First-principles data

Formula & Space group & System & Method & Remark & Result \\
\hline
A15 V$_{3}$Sb & Pm-3n & Bi atom occupying a Sb lattice site, substituted fraction x = 1/8 & DFT-PBEsol & - & substitution energy E$_{sub}$ 1.46 eV \\
YNiB$_{4}$ & I4/mmm & neutral Ni monovacancy, supercell of 24 atoms & DFT (LDA) & - & DOS within ~0.4 eV of E$_{F}$ 0.281 states/eV per atom \\
LaYP$_{2}$ & P4/mmm & Ba atom occupying an Y lattice site, substituted fraction x = 1/8 & hybrid DFT (HSE06) & - & substitution energy E$_{sub}$ 2.32 eV \\
ScMnRh$_{2}$ & Fm-3m & - & DFT-PBEsol & - & lowest zone-center optical phonon frequency (negative if imaginary) 162.3 cm-1 \\
SrMg2Pt & Cmcm & (001) surface, 16.2 Å film & vdW-DF-C09 & doubtful: it includes the strain energy of another functional's geometry & surface energy per unit area 1.02 J m-2 \\
Ba3YHf2O9 & P-3m1 & K substituting for Ba (site 1 of 2), 16.7% K & AM05 & - & DOS within ~0.4 eV of E$_{F}$ 0.740 states/eV per atom \\
Ga$_{2}$AlSb$_{3}$ & P6$_{3}$mc & neutral Al monovacancy, vs. pure elements, 36 atoms/cell & PET-OMat-S (machine-learned potential) & - & formation energy E$_{f}$ 2.10 eV \\
Ta2CoAl3 & P63/mmc & neutral Al vacancy, 36-atom cell, from the pure elements & hybrid DFT (HSE06) & doubtful: it includes the strain energy of another functional's geometry & formation energy E$_{f}$ 3.39 eV \\
PdAu$_{6}$In$_{2}$ & C2/m & - & HSEsol & - & DOS within ~0.2 eV of E$_{F}$ 0.241 states/eV per atom \\
Mn$_{2}$AsSb(11-20) slab & P-6m2 & film 5.6 angstroms in thickness & v2-sregTM & - & DOS within ~0.2 eV of E$_{F}$ 0.579 states/eV per atom; spin polarisation near the Fermi level 6.83 %; largest local magnetic moment (spin contribution) 3.738 μ_B \\
PtCoGe & P3m1 & - & DFT (r2SCAN) & doubtful: it relaxed to a cell whose proportions differ from the given one's by over 8% & DOS within ~0.4 eV of E$_{F}$ 0.489 states/eV per atom; spin polarisation near the Fermi level -35.45 %; largest local magnetic moment (spin contribution) 1.703 μ_B \\
BaPt$_{3}$As(110) slab & Cmcm & film 10.9 angstroms in thickness & r2SCAN+SOC & - & E$_{vac}$ − E$_{F}$ 3.49 eV \\
Au$_{4}$GaSnSb$_{2}$(100) slab & I4/mmm & film 14.0 angstroms in thickness & DFT-PBEsol & - & surface energy per unit area 0.49 J m-2 \\
Ca3GaO & Pm-3m & Hg substituting for Ga, 1 in 7 & DFT (r2SCAN) & - & a-axis lattice constant 4.777 Å; average distance from the dopant site to its 12 nearest neighbors 3.429 Å; per-atom volume change ΔV/V$_{0}$ 0.434 % \\
Pd$_{5}$Au$_{2}$Te(100) slab & I4/mmm & film 10.2 angstroms in thickness & PET-OMAD-S (machine-learned potential) & - & surface energy per unit area 1.32 J m-2 \\
delta-molybdenum mononitride & P6$_{3}$mc & La atom occupying a Mo lattice site (site 1 of 2), substituted fraction x = 1/16 & WC & - & DOS within ~0.4 eV of E$_{F}$ 0.440 states/eV per atom \\